rev-vdW-DF2//r2SCAN+rVV10 predicts that the reaction PH3(g) + Cl* → PH2* + HCl(g) (exchange with a surface group; the two bonds swap partners) at a surface Si atom on chlorine-passivated silicon (001) surface with 2×1 periodicity (periodic surface cell, 2.36 nm²) (remark: not checked against measurements) has a barrier height referenced to the adsorbed state of 0.92 eV, a transition-state energy relative to the separated reactants of 0.80 eV and a ΔE‡_rev (referenced to an intermediate) of 0.10 eV. ωB97M-V//r2SCAN+rVV10 gives the reaction Ge-H* + HfCl4 → Ge-HfCl3* + HCl (ligand exchange on a hydrogen-ended surface) on H-terminated Ge(111) with one H per top-layer Ge atom (periodic surface cell, 1.25 nm²) (remark: not checked against measurements) a barrier height referenced to the adsorbed state of 1.96 eV, a transition-state energy relative to the separated reactants of 1.47 eV, an energy barrier of the reverse surface reaction, from adsorbed products of 0.41 eV and an overall activation energy, largest rise from any state to a later one, with desorption included of 1.96 eV. HSE06-D3(BJ)//r2SCAN+rVV10 with a ωB97M-V cluster correction predicts that the reaction O-SiH(NMe2)2* + O3 → O-SiH(NMe2)(NMeCH2-OOOH)* (oxidant's insertion; following O-H* + SiH(NMe2)3 → O-SiH(NMe2)2* + HNMe2; the grafted Si is bonded to one O of the surface) on SiO2(101) surface (α-cristobalite) bearing 4.9 OH/nm² as single silanols (periodic surface cell, 1.63 nm²) (remark: not checked against measurements; a higher saddle may lie on the way; one determinant describes ozone poorly; the saddle covers only a later part of the step; the saddle may be that of another motion) has an activation energy from the start of the reaction path of -0.10 eV, a barrier for the reverse reaction of 0.97 eV and an overall reaction barrier, maximum energy rise from any state to a subsequent state of 0.00 eV. HSE06-D3(BJ)//r2SCAN+rVV10 gives the reaction N-H* + MoO2(acac)2 → N-MoO2(acac)* + Hacac (MoO2(acac)2 = bis(acetylacetonato)dioxomolybdenum) at a full inhibitor layer of acetylacetone (enol) (bound by Hacac + NH2* → C5H7O2* + NH3; 3.4 per nm²) on amorphous Si3N4 with 4.3×10¹⁴ cm⁻² NH2 and 4.3×10¹⁴ cm⁻² NH (simulation cell cross-section 1.16 nm²) (remark: not checked against measurements; crowded by its periodic images; from a constrained structure, not a true saddle; its edge-sharing tetrahedra may be unusually reactive; one patch of a glass that a learned potential made; the slab has a lower form) a surface reaction barrier starting from the adsorbed state of 4.99 eV. HSE06-D3(BJ)//r2SCAN+rVV10 gives the etch step (*Ge)2(*GeCl)SiCl + HCl(g) → (*Ge)2SiCl2 + *GeHCl (HCl breaking the Si-Ge dimer bond) on (100) surface of Si0.5Ge0.5 in the 2×1 reconstruction with one Cl at each end of every dimer (fourfold-coordinated Si, initially 2.04 Å from Cl and 2.38/2.39/2.46 Å from its Ge neighbors, 2.46 Å bond dissociates, 1.22 nm² simulation cell) (remark: r2SCAN+rVV10 missed its lab check on barriers; one random arrangement of the alloy) an E_act (adsorbed reactants → TS) of 1.78 eV, a transition-state energy relative to the separated reactants of 1.60 eV, a reverse activation barrier of 1.71 eV and an effective barrier (largest energy rise from an earlier to a later state along the pathway) of 1.78 eV. RPBE//r2SCAN+rVV10 predicts that the reaction O-H* + (O)2MoF4* → (O)3MoF3* + HF (later ligand exchange; following O-H* + MoF6 → O-MoF5* + HF and then O-H* + O-MoF5* → (O)2MoF4* + HF; the grafted Mo is bonded to two O and one OH of the surface) on hydroxylated α-Al2O3(0001), with 15.3 bridging OH per nm² (1.37 nm² cell) (remark: r2SCAN+rVV10 missed its lab check on barriers) has an energy barrier of 0.61 eV, an energy barrier of the reverse surface reaction, from adsorbed products of 0.44 eV and an overall activation energy, largest rise from any state to a later one, with desorption included of 0.61 eV. ωB97M-V//r2SCAN+rVV10 predicts that the etch step CHF3(g) → CF2 (near the surface, with no covalent bond to it) + F (on 1 Hf) + H (on 1 O) (CHF3 breaking its C-F bond) on clean monoclinic HfO2(-111) surface (1.31 nm^2 surface supercell) (remark: not checked against measurements; a lower path may exist) has an E(TS) − E(adsorbed state) of 1.21 eV, a transition-state energy relative to the separated reactants of 0.44 eV, a reverse activation barrier, Ea,rev of 0.38 eV and an overall activation energy, taken as the largest climb from any state to a later one of 1.21 eV.